Simulation summary

Hf2CN [R-3m] | DFT (PBE) | density of states within about 0.2 eV of the Fermi energy 0.229 states/eV per atom | mean magnitude of the group velocity on the Fermi surface 8.882 10⁵ m/s
N$_{2}$RuZr [P$\bar{6}$m2, hexagonal] | DFT (PBE) | density of states within about 0.2 eV of the Fermi energy 0.725 states/eV per atom | mean magnitude of the group velocity on the Fermi surface 2.658 10⁵ m/s
Pd5AlI2, sheet, -1.5% uniaxial strain in its plane, at right angles to a shortest lattice vector | DFT (PBE) (remark: doubtful) | density of states within about 0.2 eV of the Fermi energy 0.402 states/eV per atom
CdP$_{2}$Ru [R3m, rhombohedral] | DFT (PBEsol) (remark: doubtful: the average over energy may be far from the value at the Fermi level itself, and can even change the other way) | density of states within about 0.2 eV of the Fermi energy 0.798 states/eV per atom